| formula | system | theory | remark | Ead (negative values indicate attraction to the surface) [eV] |
|---|---|---|---|---|
| RuO4 adsorbed on amorphous SiO2 with 2.1 OSiMe3 and 2.1 OH per nm² | molecular adsorption, coverage 0.69 nm⁻² | RPBE-D3//r2SCAN+rVV10 | not checked against measurements; distant slab atoms move, so it may depend on the cell's size; one small patch, and a learned potential made the glass; the surface is metastable, as it has a lower form; at best metastable, as a reacted form is lower in r2SCAN+rVV10 | -0.52 |